## MnCo [P4/mmm]
GGA-PBEsol results
mean atomic volume: 10.3 Å^3/atom

## GeSi$_5$ [Pmma, orthorhombic], at 3 gigapascals
GGA-PBE results
hole eff. mass (directional harmonic avg.): 0.203 m₀

## spinel MnIn$_2$O$_4$, ε$_{biax}$ = +1.5% in the (001) plane
HSE results
computed minimum vertical band gap: 2.032 eV
largest local spin magnetic moment μ$_{spin}$: 4.173 Bohr magnetons

## Hf$_3$SnSe$_2$S$_6$, 2D form
GGA-PBEsol results
WF: 6.18 eV

## rutile TiO2 [P42/mnm]
AM05 results
remark: doubtful
conduction-band effective mass: 0.81 m₀
experimental value: TiO2 (anatase, I41/amd): electron mass 1 m_e (approximate)

## 2H-Si$_{0.5}$Ge$_{0.5}$
B3LYP results
computed minimum vertical band gap: 1.576 eV

## GaAl$_5$As$_6$ [P3m1, trigonal]
PET-MAD-S 1.6+D3(BJ) (machine-learned potential) results
formation enthalpy: -0.56 eV/atom

## zirconium disulfide (ZrS$_2$) [Fm$\bar{3}$m, cubic]
GGA-PBEsol results
remark: doubtful
electronic DOS in a window of about ±0.2 eV centered on the Fermi energy: 0.202 states/eV per atom

## bismuth oxytelluride (Bi$_2$O$_2$Te) [I4/mmm, tetragonal]
MACE-MPA-0 (machine-learned potential) results
G$_{VRH}$: 32.59 GPa
E$_{VRH}$: 86.92 GPa
c$_{11}$: 142.8 GPa
c$_{12}$: 79.32 GPa
c$_{13}$: 60.24 GPa
c$_{33}$: 110.6 GPa

## BaAg2Al [R-3m]
GGA-PBEsol results
formation enthalpy: -0.24 eV/atom

## ordered HgS$_{0.75}$Se$_{0.25}$ [Pm, monoclinic]
GGA-PBE results
mean atomic volume: 26.9 Å^3/atom

## ordered Ga$_{0.25}$Al$_{0.75}$P$_{0.25}$As$_{0.75}$ [Cm, monoclinic], -0.8% strain applied along the [010] axis
WC results
mean atomic volume: 22.2 Å^3/atom